First-principles data

compound, case, method, O-Si distance in the transition state (breaking bond) [Å], magnitude of the transition state's imaginary frequency (rigid slab) [cm-1], net Bader charge on the adsorbate in the transition state [e], zero-point correction to the forward barrier [eV]
reaction Si(CH3)3(OCH(CH2N(CH3)2)(CH3))* → dmap* + Si(CH3)3* on Ni(111), dmap: 1-dimethylamino-2-propoxide, rev-vdW-DF2, 2.02, 72, -0.17, -0.04